DFT results

formula, system, method, remark, charge state with minimum formation energy at the GaAs VBM [e], stable charge state at the CBM of GaAs [e]
single O vacancy near where Al2O3 meets the As-terminated (001) face of GaAs, "4.0 Å into the amorphous Al2O3 from interface 1, the upper As-terminated (001) face of GaAs against Al2O3, at a site bonded to 3 Al", HISS, one site in one model; shallow levels aren't counted; a lower structure may be missing, 2, 0.00